Simulation summary

| Compound | Symmetry | Case | Method | Remark | Isotropic ¹³C hyperfine coupling a [MHz] | Axial ¹³C hyperfine coupling b (A∥ = a + 2b) [MHz] | Net spin on the atom (in its Voronoi cell) [electrons] |
|---|---|---|---|---|---|---|---|
| 4H-silicon carbide | P6₃mc | P_C–Hᵢ center, 4H polytype, charge +1, spin 1/2, on the hexagonal site of C, about Cs symmetry, nucleus: C with 4 Si at 1.85 to 1.89 Å, 3.69 Å from the atom with the most spin | DD-PBE0 on HSE06 geometries | this charge is never the stable one | 28.2 | 3.17 | 0.032 |